Simulation summary

amorphous gallium-zinc oxide (1:2 Ga:Zn), Zn atom (bonded to 4 O; 3.80 Å from the defect) at an O vacancy (charge 0; the missing O was bonded to 1 Ga and 2 Zn; nearest metals Zn at 1.3 Å, Ga at 1.6 Å, Zn at 1.7 Å, Zn at 3.4 Å and Ga at 3.5 Å); HSE06 on r2SCAN geometries (remark: such values missed their lab check; a learned potential made the glass); nuclear quadrupole coupling constant C_Q of ⁶⁷Zn: 24.0 MHz